Simulation summary

cubic HfCu4Zn in F-43m, #216, Hf-site Zr, site fraction 1/4; vdW-DF3-opt2; density of states within about 0.4 eV of the Fermi level 0.315 states/eV per atom